Calculations on aqueous [Sn(C2H8N2)(OH)]⁺ (trigonal pyramidal, singlet, ligand bound by 2 amine N; ligand, in any protonation state: ethylenediamine) with B3LYP-D4/C-PCM with 12 explicit outer waters yield a mean bond length from Sn to the ligand's amine N of 2.353 Å, a mean bond length from Sn to hydroxide of 2.107 Å, a number of hydrogen bonds donated to the outer waters of 4 and a number of hydrogen bonds accepted from the outer waters of 2.